Calculated properties

Pd2B (Pnnm) was studied in DFT (r2SCAN), where its thermal expansion at 300 K (a) equals 14.2 ppm/K, its thermal expansion at 300 K (b) equals 9.0 ppm/K and its thermal expansion at 300 K (c) equals 5.3 ppm/K. Within DFT (r2SCAN), ordered TiGe₀.₅Si₁.₅ (C222₁) is found to have a thermal expansion at 300 K (a) of 10.1 ppm/K, a thermal expansion at 300 K (b) of 12.2 ppm/K and a thermal expansion at 300 K (c) of 8.9 ppm/K.